First-principles data

r2SCAN+rVV10 predicts that a (-112)-oriented Ge4Se3S surface (No. 2) (2 Se termination above Se) has a surface energy of 0.38 J/m².

r²SCAN gives a (101)-oriented ZnIn2SnP4 surface (No. 121) (half a plane of Zn termination above P) a surface energy of 0.94 J/m².

r2SCAN+U gives a (010)-oriented BaFe2(P2O7)F2 surface (No. 59) (half a plane of Fe termination above O) a surface energy of 0.90 J/m².

r²SCAN predicts that a (10-10)-oriented BiPtTeO6 surface (No. 163) (Te (out of PtTe) termination above half a plane of O, half a plane of O, Pt (out of PtTe) and Bi2O4) has a surface energy of 0.43 J/m².

r²SCAN predicts that a (001)-oriented TbPtAl surface (No. 62) (Tb termination above Pt) has a surface energy of 1.58 J/m².

r²SCAN gives a (111)-oriented PtAg3 surface (No. 221) (PtAg3 termination above PtAg3) a surface energy of 1.08 J/m².

r²SCAN gives the (301) surface of LiRuO2 (Pnnm) (ending in LiRuO2 over LiRuO2) a surface energy of 1.76 J/m².

r²SCAN predicts that the (100) surface of Al2HfO5 (Cmcm) (ending in Al2HfO5 over Al2HfO5) has a surface energy of 1.41 J/m².

r²SCAN predicts that a (010)-oriented Ag3SbS4 surface (No. 31) (2 S termination above 2 Ag) has a surface energy of 0.17 J/m².

r2SCAN+rVV10 gives a (021)-oriented CsAgBr2 surface (No. 63) (Br termination above Ag) a surface energy of 0.38 J/m².

r²SCAN gives the (100) surface of yavapaiite-type BaGe(PO4)2 (C2/m) (ending in O over O and P) a surface energy of 0.91 J/m².

r²SCAN predicts that the (100) surface of CsB5O8 (P21/c) (ending in O over O and BO) has a surface energy of 0.25 J/m².

r²SCAN gives a (100)-oriented Ti4GeSi3 surface (No. 11) (Ti2Si2 termination above GeSi) a surface energy of 1.85 J/m².

r²SCAN predicts that the (001) surface of PrNi2In (Pmma) (ending in In over Pr) has a surface energy of 0.72 J/m².

r²SCAN gives the (100) surface of MgZr2Ag (P4mm) (ending in half a plane of ZrAg over MgZr) a surface energy of 1.60 J/m².

r²SCAN gives the (10-10) surface of BaSiF6 (barium hexafluorosilicate) (No. 166) (F (out of 3 F) termination above 2 F (out of 3 F) and BaSi) a surface energy of 0.40 J/m².

r2SCAN+U predicts that a (011)-oriented Mg2Mn(PO4)2 surface (No. 14) (O termination above Mg, O, P and O) has a surface energy of 0.74 J/m².

r2SCAN+rVV10 predicts that a (001)-oriented CsGaTe2 surface (No. 15) (2 Te termination above Cs) has a surface energy of 0.22 J/m².

r²SCAN gives a (010)-oriented BaLaAlO4 surface (No. 19) (half a plane of La2O2 termination above BaO, pattern: 1 of 2 that end so) a surface energy of 1.09 J/m².

r²SCAN gives a (101)-oriented Ni2W(CN)8 surface (No. 140) (C termination above C (out of CN), N (out of CN) and N) a surface energy of 0.61 J/m².

r2SCAN+U gives a (110)-oriented Ge2MoO6 surface (No. 15) (Ge termination above 3 O) a surface energy of 0.79 J/m².

r²SCAN gives the (111) surface of SrIr2 (Fd-3m) (ending in half a plane of Ir over Sr) a surface energy of 1.27 J/m².

r²SCAN gives a (110)-oriented double perovskite Ba2CaOsO6 surface (2 O termination above Ba2CaOsO2) a surface energy of 1.00 J/m².

r²SCAN predicts that a (101)-oriented YMoC2 surface (No. 62) (Y termination above C and Y) has a surface energy of 1.64 J/m².